| formula | symmetry | method | result |
|---|---|---|---|
| La2CuAu | Amm2 | r2SCAN | electrons per atom (filled shells, Au 5d) 9.5; band centre from the Fermi level (filled shells, Au 5d) -5.20 eV |
| Ba<sub>2</sub>YS<sub>3</sub> | #164 | r2SCAN+rVV10 | electrons per atom (filled shells, Ba 5p) 6.0; band centre from the Fermi level (filled shells, Ba 5p) -14.19 eV; electrons per atom (filled shells, Y 4d) 2.0; electrons per atom (filled shells, S 3p) 5.2; band centre from the Fermi level (filled shells, S 3p) -4.21 eV |
| Ba<sub>2</sub>Ni<sub>2</sub>Zn | #166 | r2SCAN+rVV10 | electrons per atom (filled shells, Ba 5p) 6.0; band centre from the Fermi level (filled shells, Ba 5p) -14.25 eV; electrons per atom (filled shells, Ni 3d) 9.1; band centre from the Fermi level (filled shells, Ni 3d) -1.70 eV; electrons per atom (filled shells, Zn 3d) 10; band centre from the Fermi level (filled shells, Zn 3d) -7.22 eV |
| LiGa(SeO4)2 | C2/m | r2SCAN | electrons per atom (filled shells, O 2p) 4.9; band centre from the valence band top (filled shells, O 2p) -2.59 eV |
| YCu<sub>8</sub>Ga<sub>4</sub> | #139 | r2SCAN | electrons per atom (filled shells, Y 4d) 2.3; band centre from the Fermi level (filled shells, Y 4d) -2.56 eV; electrons per atom (filled shells, Cu 3d) 9.7; band centre from the Fermi level (filled shells, Cu 3d) -3.30 eV; electrons per atom (filled shells, Ga 4s) 1.1; band centre from the Fermi level (filled shells, Ga 4s) -7.63 eV |
| Ca<sub>3</sub>Pt<sub>4</sub>Al<sub>7</sub> | #12 | r2SCAN | electrons per atom (filled shells, Pt 5d) 9.2; band centre from the Fermi level (filled shells, Pt 5d) -3.90 eV; electrons per atom (filled shells, Al 3p) 2.3; band centre from the Fermi level (filled shells, Al 3p) -3.39 eV |
| MgZn<sub>5</sub> | #65 | r2SCAN | electrons per atom (filled shells, Zn 3d) 10; band centre from the Fermi level (filled shells, Zn 3d) -7.80 eV |
| ordered Ba<sub>1.5</sub>Sr<sub>0.5</sub>ZnWO<sub>6</sub> | #160 | r2SCAN | electrons per atom (filled shells, Ba 5p) 5.9; band centre from the valence band top (filled shells, Ba 5p) -10.28 eV; electrons per atom (filled shells, Zn 3d) 9.9; band centre from the valence band top (filled shells, Zn 3d) -4.16 eV; electrons per atom (filled shells, W 5d) 3.1; band centre from the valence band top (filled shells, W 5d) -4.07 eV |
| K<sub>2</sub>LiRh<sub>3</sub>F<sub>12</sub> | #166 | r2SCAN | electrons per atom (filled shells, K 3p) 6.0; band centre from the valence band top (filled shells, K 3p) -12.45 eV; electrons per atom (filled shells, Rh 4d) 7.1; band centre from the valence band top (filled shells, Rh 4d) -2.05 eV; electrons per atom (filled shells, F 2p) 5.6; band centre from the valence band top (filled shells, F 2p) -4.37 eV |
| Y3Ga5SnO14 | P321 | r2SCAN | electrons per atom (filled shells, Y 4d) 1.1; band centre from the valence band top (filled shells, Y 4d) -2.22 eV; electrons per atom (filled shells, Ga 4s) 0.5; band centre from the valence band top (filled shells, Ga 4s) -5.07 eV; electrons per atom (filled shells, Ga 4p) 0.8; band centre from the valence band top (filled shells, Ga 4p) -2.99 eV |
| NiIrP | #216 | r2SCAN | electrons per atom (filled shells, Ni 3d) 8.9; band centre from the Fermi level (filled shells, Ni 3d) -2.68 eV; electrons per atom (filled shells, Ir 5d) 7.9; band centre from the Fermi level (filled shells, Ir 5d) -4.14 eV; electrons per atom (filled shells, P 3p) 3.6; band centre from the Fermi level (filled shells, P 3p) -6.80 eV |
| Na<sub>3</sub>BiPu<sub>2</sub>S<sub>6</sub> | #12 | r2SCAN | electrons per atom (filled shells, S 3p) 4.8; band centre from the valence band top (filled shells, S 3p) -2.83 eV |
| TlUCl<sub>5</sub> | #15 | r2SCAN+U | electrons per atom (filled shells, Tl 6s) 2.0; band centre from the valence band top (filled shells, Tl 6s) -3.39 eV; electrons per atom (filled shells, Tl 6p) 0.6; electrons per atom (filled shells, U 6d) 2.1; electrons per atom (filled shells, U 5f) 2.8; band centre from the valence band top (filled shells, U 5f) -0.66 eV |
| C<sub>12</sub>H<sub>12</sub>Cl<sub>2</sub>CuN<sub>8</sub>O<sub>8</sub> | #12 | r2SCAN+rVV10 | electrons per atom (filled shells, N 2p) 3.5; band centre from the valence band top (filled shells, N 2p) -5.85 eV; electrons per atom (filled shells, H 1s) 0.6; band centre from the valence band top (filled shells, H 1s) -7.80 eV; electrons per atom (filled shells, Cl 3p) 1.4; band centre from the valence band top (filled shells, Cl 3p) -8.95 eV |
| CrZrTaO<sub>6</sub> | #102 | r2SCAN+U | electrons per atom (filled shells, O 2p) 4.9; band centre from the valence band top (filled shells, O 2p) -3.10 eV |
| LaCo3Sn2 | P63/mmc | r2SCAN | electrons per atom (filled shells, Sn 5s) 1.4; band centre from the Fermi level (filled shells, Sn 5s) -7.98 eV; electrons per atom (filled shells, Sn 5p) 3.0; band centre from the Fermi level (filled shells, Sn 5p) -3.07 eV |
| NiPd<sub>4</sub>Pt | #12 | r2SCAN | electrons per atom (filled shells, Ni 3d) 8.6; band centre from the Fermi level (filled shells, Ni 3d) -2.55 eV; electrons per atom (filled shells, Pd 4d) 9.3; band centre from the Fermi level (filled shells, Pd 4d) -2.77 eV; electrons per atom (filled shells, Pt 5d) 9.0; band centre from the Fermi level (filled shells, Pt 5d) -3.22 eV |
| YNi<sub>4</sub> | #12 | r2SCAN | electrons per atom (filled shells, Y 4d) 2.3; band centre from the Fermi level (filled shells, Y 4d) -2.72 eV; electrons per atom (filled shells, Ni 3d) 8.9; band centre from the Fermi level (filled shells, Ni 3d) -1.89 eV |
| Cs<sub>6</sub>OS<sub>2</sub> | #14 | r2SCAN+rVV10 | electrons per atom (filled shells, Cs 5p) 5.9; band centre from the valence band top (filled shells, Cs 5p) -8.46 eV; electrons per atom (filled shells, O 2p) 5.4; band centre from the valence band top (filled shells, O 2p) -0.45 eV; electrons per atom (filled shells, S 3p) 5.4; band centre from the valence band top (filled shells, S 3p) -0.32 eV |
| LaSnBi | Cmcm | r2SCAN+rVV10 | electrons per atom (filled shells, Sn 5p) 2.7; band centre from the Fermi level (filled shells, Sn 5p) -2.04 eV; electrons per atom (filled shells, Bi 6s) 1.7; band centre from the Fermi level (filled shells, Bi 6s) -10.73 eV; electrons per atom (filled shells, Bi 6p) 3.2; band centre from the Fermi level (filled shells, Bi 6p) -2.40 eV |
| SrAl<sub>2</sub>Cm<sub>2</sub>O<sub>7</sub> | #139 | r2SCAN | electrons per atom (filled shells, Al 3p) 0.7; band centre from the valence band top (filled shells, Al 3p) -4.49 eV; electrons per atom (filled shells, Cm 6d) 1.2; band centre from the valence band top (filled shells, Cm 6d) -3.13 eV; electrons per atom (filled shells, Cm 5f) 7.1; band centre from the valence band top (filled shells, Cm 5f) -1.05 eV |
| C3H14N2O11S2U | P-1 | r2SCAN+rVV10 | electrons per atom (filled shells, U 5f) 2.6; band centre from the valence band top (filled shells, U 5f) -1.62 eV; electrons per atom (filled shells, C 2p) 3.0; band centre from the valence band top (filled shells, C 2p) -4.15 eV; electrons per atom (filled shells, O 2p) 4.8; band centre from the valence band top (filled shells, O 2p) -2.63 eV |
| La<sub>2</sub>BC | #12 | r2SCAN+rVV10 | electrons per atom (filled shells, La 5d) 1.9; band centre from the Fermi level (filled shells, La 5d) -2.03 eV; electrons per atom (filled shells, La 4f) 0.2; band centre from the Fermi level (filled shells, La 4f) -1.92 eV; electrons per atom (filled shells, B 2p) 2.3; electrons per atom (filled shells, C 2p) 3.1 |
| CdI2-type HfS<sub>2</sub> | - | r2SCAN+rVV10 | electrons per atom (filled shells, Hf 5d) 2.6; electrons per atom (filled shells, S 3p) 4.6; band centre from the valence band top (filled shells, S 3p) -2.51 eV |